Computed values

With r2SCAN on HSE06 geometries, we obtain for a Zn vacancy neighboring substitutional Li on the Zn site in OZn (charge -2, spin 1/2, about C1 symmetry, nucleus: Zn with 4 O at 1.95 to 1.97 Å, 1.97 Å from the atom with the most spin) (remark: the isotropic part lacks core polarization) an a<sub>iso</sub>(⁶⁷Zn) of -23.0 MHz and a ⁶⁷Zn anisotropic hyperfine constant b (A∥ = a + 2b) of -2.35 MHz.